Calculated properties

With MN15-L, we obtain for N substituting for C (site 5 of 5) in WTi2Si2C5 (space group R3m) (20% N) a density of states within about 0.4 eV of the Fermi level of 0.237 states/eV per atom.
Calculations on Ga_Ge in orthorhombic perovskite ZnGeO3 (1 in 8) with WC (remark: doubtful: the moment doesn't fit the electron count, so bands are partly filled on this k-mesh) yield a net spin moment of the cell of 0.735 μB and a largest spin moment on one atom of 0.044 μB.
With DFT (PBEsol), we obtain for Cr_Mo in trigonal TiTa2Mo6 (space group P-31m) (1 in 18) a density of states within about 0.4 eV of the Fermi level of 0.687 states/eV per atom.
With SCAN+rVV10, we obtain for P_Te (site 8 of 8) in triclinic TiHf2NbTe8 (space group P1) (1 in 16) a density of states within about 0.4 eV of the Fermi level of 0.370 states/eV per atom.
With r2SCAN meta-GGA, we obtain for a neutral Te vacancy (next to 4 Mg) in Mg3Zn3S4Te2 (space group P3m1) (36-atom cell, from the pure elements) a formation energy of 2.60 eV.
With HSE06 hybrid DFT, we obtain for Pd_Y (q = 0) in trigonal Mg3Y3PdCuAl (space group P3) (27-atom cell, from the pure elements) (remark: doubtful: it includes the strain energy of another functional's geometry) a formation energy of 0.54 eV.
Calculations on Y_La (next to 3 S and 3 Se) in rhombohedral La8AsSe4S3 (space group R-3m) (1 in 16) with rMS-RPBEl yield a density of states within about 0.4 eV of the Fermi level of 0.485 states/eV per atom.
Calculations on Ag_Mn (next to 6 Al and 6 Mn) in gamma2-Mn5Al8 (space group R3m) (1 in 10) with r2SCAN meta-GGA yield a density of states within about 0.4 eV of the Fermi level of 0.495 states/eV per atom, a spin polarisation near the Fermi level of -28.11 % and a largest spin moment on one atom of 3.533 μB.
With EAM (force field), we obtain for tetragonal CoNiCu3 (space group I4mm) an elastic constant C44 of 87.28 GPa, a Poisson's ratio (Hill average) of 0.308, a longitudinal speed of sound in a polycrystal of 4.940 km/s, a transverse speed of sound in a polycrystal of 2.602 km/s and an elastic Debye temperature of 383.5 K.
Calculations on Nb10Mo (space group C2/m) with HSE06 hybrid DFT yield a density of states within about 0.4 eV of the Fermi level of 1.102 states/eV per atom.
With r2SCAN meta-GGA, we obtain for the (001) surface of TiSnS4 (space group P21/c) (9.1 Å film) a surface energy of -0.14 J/m2.
With DFT (PBEsol), we obtain for a neutral O vacancy in Ba2ScHfO6 (space group Fm-3m) (30-atom cell) a density of states within about 0.4 eV of the Fermi level of 0.485 states/eV per atom.
Calculations on Sb_Se (site 1 of 6) in a sheet of WMo4S4Se6 (1 in 12) with DFT-LDA (remark: doubtful) yield a work function of 5.80 eV.
With DFT (PBEsol), we obtain for the (100) surface of RaAgSF (space group P4/nmm) (8.6 Å film) an ionization potential of 4.08 eV.
Calculations on a (100)-oriented surface of tetragonal Ti5In2Bi (space group I4/mmm) (10.4 Å film) with DFT (PBEsol) yield a density of states within about 0.2 eV of the Fermi level of 1.068 states/eV per atom.
With r2SCAN-L, we obtain for Hf substituting for Yb in YbH2O2Cl (space group P21/m) (12.5% Hf) a density of states within about 0.4 eV of the Fermi level of 0.104 states/eV per atom.
Calculations on the (010) surface of WMo2Ge6 (space group Immm) (16.4 Å film) with DFT (PBEsol) yield a density of states within about 0.2 eV of the Fermi level of 0.568 states/eV per atom.
Calculations on trigonal TiNb2Ru3 (space group P-3m1) with SevenNet-0 (machine-learned potential) yield a volume of 15.7 Å³/atom.
Calculations on Cl_Se (site 2 of 4) in trigonal TaPt3Se8 (space group P-3m1) (1 in 24) with r2SCAN+D3(BJ) yield a density of states within about 0.4 eV of the Fermi level of 0.338 states/eV per atom.
In the lab, Sc2Si2O7 (thortveitite, C2/m) shows a refractive index of 1.756 (single crystal, at 589 nm, least principal value). Calculations on pyrochlore-type Sc2Si2O7 with LAK yield an onset of strong absorption (10 per μm) of 5.433 eV, a reflectance at 589 nm of 11.24 %, a refractive index at 589 nm of 2.009, an extinction coefficient at 589 nm of 0.000, a refractive index at 193 nm of 2.449 and an extinction coefficient at 193 nm of 0.961.
Calculations on a (11-20)-oriented surface of hexagonal LiBa2AgP2 (space group P-6m2) (8.9 Å film) with rev-vdW-DF2 yield an ionization potential of 3.33 eV.
With r2SCAN+rVV10, we obtain for O_i (q = 0) in monoclinic TaMo3Se4Te4 (space group Cm) (24-atom cell, from the pure elements) a formation energy of -1.35 eV.
With r2SCAN meta-GGA, we obtain for V_Ti (q = 0) in orthorhombic TiMnO4 (space group Cccm) (36-atom cell, from the pure elements) a formation energy of 14.29 eV.
Calculations on a neutral Cd vacancy in CdO (space group Pm-3n) (24-atom cell) with TASK yield a net spin moment of the cell of 2 μB and a largest spin moment on one atom of 0.289 μB.
With DFT (PBEsol), we obtain for tetragonal CaNi4Sb2 (space group P4_2/mnm) a density of states within about 0.4 eV of the Fermi level of 0.856 states/eV per atom, a shear modulus (Hill average) of 44.99 GPa, a Young's modulus (Hill average) of 119.9 GPa, an elastic constant C11 of 139.9 GPa, an elastic constant C12 of 90.35 GPa and an elastic constant C13 of 111.0 GPa.
Calculations on an ultrathin sheet of monoclinic MgSc2Br6 (space group C2/m) (3 layers) with optB88-vdW yield a work function of 4.08 eV.
Calculations on the (010) surface of In3NAsSb (space group Cm) (4.1 Å film) with DFT-LDA yield an ionization potential of 5.21 eV.
With r2SCAN+rVV10, we obtain for monoclinic Sn3Ge5Se8 (space group Cm) a volume of 25.0 Å³/atom.
Calculations on F_i (q = 0) in rhombohedral YScO3 (space group R-3) (40-atom cell, from the pure elements) with r2SCAN+rVV10 (remark: doubtful: it includes the strain energy of another functional's geometry) yield a formation energy of -1.12 eV.
With DFT (PBEsol), we obtain for a neutral Cu-on-Al antisite in IrCuAl2 (space group Fm-3m) (32-atom cell) a density of states within about 0.4 eV of the Fermi level of 0.360 states/eV per atom.
With DFT-LDA, we obtain for V_La (q = 0) (next to 9 Te) in tetragonal La4SbTe7 (space group P-4m2) (24-atom cell, from the pure elements) (remark: doubtful: it includes the strain energy of another functional's geometry) a formation energy of 5.83 eV.
Calculations on tetragonal TaTi5Fe2 (space group P-4m2) with MACE-MPA-0 (machine-learned potential) yield a formation energy of -0.09 eV/atom.